Simulation summary

According to r2SCAN, Ba4ZrO6 [R-3c] has a √⟨u_c²⟩ of Ba at 298 K of 0.093 angstrom, a Ba RMS displacement ⊥ c at 298 K of 0.098 angstrom, a √⟨u_c²⟩ of Zr at 298 K of 0.067 angstrom, a Zr RMS displacement ⊥ c at 298 K of 0.074 angstrom, a √⟨u_c²⟩ of O at 298 K of 0.097 angstrom and an O RMS displacement ⊥ c at 298 K of 0.103 angstrom.
According to r2SCAN+U, SrCo2O4 [P21/m] has an RMS atomic displacement (O, a axis, 298 K) of 0.061 angstrom, a u_rms(O) along b at 298 K of 0.069 angstrom and a √⟨u_c²⟩ of O at 298 K of 0.064 angstrom.
At the r2SCAN+rVV10 level, Sn4S5 [I4/m] shows a vibrational Helmholtz free energy at 50 K of 23 meV per atom, a vibrational Helmholtz free energy at 100 K of 17 meV per atom, a vibrational Helmholtz free energy at 200 K of -7 meV per atom, a vibrational Helmholtz free energy at 298 K of -43 meV per atom, a vibrational Helmholtz free energy at 600 K of -198 meV per atom and a vibrational Helmholtz free energy at 1000 K of -462 meV per atom.
At the r2SCAN+U level, CoTa2O6 [P42/mnm] (T/K = 600) shows a lattice contribution to the thermal conductivity of 3.3 W/(m·K), a lattice thermal conductivity κ_pure of isotopically pure material of 3.3 W/(m·K), a lattice thermal conductivity at a grain size of 100 nm of 2.8 W/(m·K), a lattice thermal diffusivity (D_lat) of 0.98 mm²/s, a ρc_v of 3.33 MJ/(m³ K) and a heat-capacity-weighted anharmonic linewidth-to-frequency ratio in percent of 7.6.
According to HSE06 + spin-orbit coupling, electron transport in AuSiP [R3m] has a peak thermoelectric power factor per relaxation time at 300 K of 9.6 ×10¹⁰ W/(m K² s), a peak thermoelectric power factor per relaxation time at 600 K of 30 ×10¹⁰ W/(m K² s) and a peak thermoelectric power factor per relaxation time at 900 K of 55 ×10¹⁰ W/(m K² s).
According to r2SCAN, Pb3GeO5 [P21] has an optical dielectric constant of 5.01, an ionic part of the relative permittivity of 14.1, an index of refraction of 2.24, a birefringence δ of 0.102, a below-gap reflectance of 0.146 and an electronic polarizability volume of 21.2 Å³ per formula unit.
At the r2SCAN level, AlTi4N3 [P63/mmc] shows an average phonon frequency ⟨ω⟩ of 385 cm-1, a Debye temperature from the mean lattice vibrational frequency of 739 K, a maximum phonon gap width Δω_max of 87 cm-1, a zero-point energy of 71.7 meV per atom and an isochoric specific heat capacity (298 K) of 0.570 J/(g K). Experimentally, AlTi4N3 (P63/mmc) has a Debye temperature of 506 °C (calorimetric, adiabatic calorimetry).
At the r2SCAN+rVV10 level, alpha-SnTe shows an average phonon frequency ⟨ω⟩ of 79 cm-1, a Debye temperature from the mean lattice vibrational frequency of 151 K, a maximum phonon gap width Δω_max of 0 cm-1, a zero-point energy of 14.7 meV per atom and an isochoric specific heat capacity (298 K) of 0.200 J/(g K). As measured, SnTe (cubic NaCl, Fm-3m) has a Debye temperature of 175 K (calorimetric, three-dimensional Debye fit, 50 K to room temperature).
According to r2SCAN, Zr6N [P-31m] has a maximum phonon energy of 60 meV.
According to r2SCAN, YBO2Se [Cmc21] (remark: signs depend on the cell's orientation) has a d15 of -0.1 pC/N, a d24 of 0.4 pC/N, a d31 of 0.5 pC/N, a d32 of -0.4 pC/N and a d33 of -0.8 pC/N.
According to r2SCAN, Ag2AlBO4 [I-4] has a mean on-site force constant Φ_ii of Ag of 61 N/m, a mean on-site force constant Φ_ii of Al of 423 N/m, a mean on-site force constant Φ_ii of B of 418 N/m and a mean on-site force constant Φ_ii of O of 297 N/m.
According to r2SCAN, BiScTeO6 [P-31c] has a static ε_r of 29.
According to r2SCAN+U, Mn3CrO8 [P63mc] has a mean on-site force constant Φ_ii of Mn of 451 N/m, a mean on-site force constant Φ_ii of Cr of 344 N/m and a mean on-site force constant Φ_ii of O of 240 N/m.
At the r2SCAN + spin-orbit coupling level, electron transport in SrHBr [P4/nmm] shows a thermoelectric power at 900 K and a carrier density of 1e+18 cm⁻³ of -566 μV K⁻¹, a thermoelectric power at 900 K and a carrier density of 1e+19 cm⁻³ of -369 μV K⁻¹, a thermoelectric power at 900 K and a carrier density of 1e+20 cm⁻³ of -186 μV K⁻¹ and a thermoelectric power at 900 K and a carrier density of 1e+21 cm⁻³ of -87 μV K⁻¹.
According to r2SCAN, TiS [P63/mmc] (T/K = 600) has an ω at 50% κ_ph accumulation (100 nm grains) of 136 cm-1 and an ω at 90% κ_ph accumulation (100 nm grains) of 230 cm-1.
According to r2SCAN, La3NS3 [Pnma] (at 600 K) has a κ_L along a in a single 100 nm grain of 0.65 W/(m·K), a lattice thermal conductivity along the b axis within a single 100 nm grain of 1.6 W/(m·K) and a lattice thermal conductivity along the c axis within a single 100 nm grain of 0.70 W/(m·K).